DFT results

formula  system  method  remark  result
Y/H co-substituted polar orthorhombic ZrO$_2$, Y at 6.25% of the cation sublattice and H at 3.12% of the anion sublattice  stress-free, one quasi-random Zr30Y2O62H2 cell, lowest unconstrained path found for polarization reversal in 32 formula units  HSE06 on r2SCAN+rVV10 geometries  -  computed energy gap (at the transition state) 5.58 eV
polar orthorhombic (Pca21) Hf0.5Zr0.5O2 with Cr on 18.8% of the cation sites and compensating vacancies on 4.69% of the O sites  stress-free, one quasi-random Hf13Zr13Cr6O61 cell  HSE06 on r2SCAN+rVV10 geometries  not checked against measurements  computed energy gap (counting any defect levels) 3.89 eV